At the HSE06 (relaxed in HSE06) level, H interstitial in amorphous In-Sn-Zn-O (In:Sn:Zn = 4:1:1) (simulation cell of 150 atoms, sample ID 6, Fermi level at the conduction band bottom, energies vs. ½H$_2$) (remark: a learned potential made the glass; not checked against measurements) shows a min. E$_f$ over sites (charge state +1) of -1.59 eV, a formation energy at the energetically preferred site for net charge -1, taking only the hydride form for the -1 state of 1.38 eV and a formation energy of a hydroxyl with two nearby trapped electrons at the most stable site in charge state -1 of 0.34 eV. According to DD-PBE0, V_O in a-In-Ga-Zn-O (In:Ga:Zn = 2:1:1) (simulation cell of 171 atoms, sample ID 2, Fermi level at the conduction band bottom, energies vs. ½O$_2$) (remark: a learned potential made the glass; not checked against measurements) has a min. E$_f$ over sites (charge state +2) of 2.39 eV. According to HSE06, interstitial H in amorphous In-Mg oxide (In:Mg = 5:1) (145-atom sample no. 4, Fermi level at the conduction band minimum, against ½H2) (remark: a learned potential made the glass; not checked against measurements; includes a lasting rearrangement of the glass) has a formation energy of a hydroxyl with two nearby trapped electrons at the most stable site in charge state -1 of 0.38 eV. According to HSE06 (relaxed in HSE06), interstitial H in amorphous In-Si oxide (In:Si = 5:1) (155-atom sample no. 4, Fermi level at the conduction band minimum, against ½H2) (remark: a learned potential made the glass; not checked against measurements) has a min. E$_f$ over sites (charge state +1) of -1.24 eV and a formation energy at the energetically preferred site for net charge -1, taking only the hydride form for the -1 state of 0.79 eV. At the DD-PBE0 level, H interstitial in an amorphous Sn-Zn mixed oxide (Sn:Zn = 1:1 by moles of metal) (simulation cell of 155 atoms, sample ID 1, Fermi level at the conduction band bottom, energies vs. ½H$_2$) (remark: a learned potential made the glass; not checked against measurements; includes a lasting rearrangement of the glass) shows a formation energy of a hydroxyl with two nearby trapped electrons at the most stable site in charge state -1 of -0.71 eV. According to r2SCAN, H interstitial in an amorphous In-W mixed oxide (In:W = 14:1 by moles of metal) (averaged across samples, E$_F$ at the CBM, relative to half the H$_2$ energy) (remark: a learned potential made the glass; not checked against measurements; single trapped electrons weren't searched, and may be lower in hybrids) has a min. E$_f$ over sites (charge state +1) of -1.57 eV and a formation energy at the energetically preferred site for net charge -1, taking only the hydride form for the -1 state of 1.05 eV. At the HSE06 (relaxed in HSE06) level, H interstitial in amorphous In-Hf-Zn-O (In:Hf:Zn = 3:1:2) (simulation cell of 145 atoms, sample ID 3, Fermi level at the conduction band bottom, energies vs. ½H$_2$) (remark: a learned potential made the glass; not checked against measurements; includes a lasting rearrangement of the glass) shows a formation energy of a hydroxyl with two nearby trapped electrons at the most stable site in charge state -1 of -0.26 eV. At the HSE06 (relaxed in HSE06) level, H at an interstitial site of a-InGaSnZnO (In:Ga:Sn:Zn = 2:1:1:2) (simulation cell of 145 atoms, sample ID 1, Fermi level at the conduction band bottom, energies vs. ½H$_2$) (remark: a learned potential made the glass; not checked against measurements) shows a min. E$_f$ over sites (charge state +1) of -1.11 eV, a formation energy at the energetically preferred site for net charge -1, taking only the hydride form for the -1 state of 1.24 eV and a formation energy of a hydroxyl with two nearby trapped electrons at the most stable site in charge state -1 of 0.57 eV. At the r2SCAN level, interstitial hydrogen in amorphous SnO$_2$ (simulation cell of 156 atoms, sample ID 5, Fermi level at the conduction band bottom, energies vs. ½H$_2$) (remark: a learned potential made the glass; not checked against measurements) shows a min. E$_f$ over sites (charge state +1) of -1.83 eV and a formation energy at the energetically preferred site for net charge -1, taking only the hydride form for the -1 state of 1.02 eV. At the DD-PBE0 level, H interstitial in an amorphous In-Ge mixed oxide (In:Ge = 5:1 by moles of metal) (simulation cell of 155 atoms, sample ID 6, Fermi level at the conduction band bottom, energies vs. ½H$_2$) (remark: a learned potential made the glass; not checked against measurements) shows a min. E$_f$ over sites (charge state +1) of -1.10 eV and a formation energy at the energetically preferred site for net charge -1, taking only the hydride form for the -1 state of 0.76 eV. At the r2SCAN level, H interstitial in amorphous In-Si-Zn-O (In:Si:Zn = 3:1:2) (simulation cell of 145 atoms, sample ID 2, Fermi level at the conduction band bottom, energies vs. ½H$_2$) (remark: a learned potential made the glass; not checked against measurements; includes a lasting rearrangement of the glass) shows a formation energy of a hydroxyl with two nearby trapped electrons at the most stable site in charge state -1 of 0.38 eV. At the HSE06 (relaxed in HSE06) level, interstitial H in amorphous In-Ga-Mg oxide (In:Ga:Mg = 1:1:1) (154-atom sample no. 1, Fermi level at the conduction band minimum, against ½H2) (remark: a learned potential made the glass; not checked against measurements; corrected for the glass's own relaxation) shows a min. E$_f$ over sites (charge state +1) of -0.82 eV.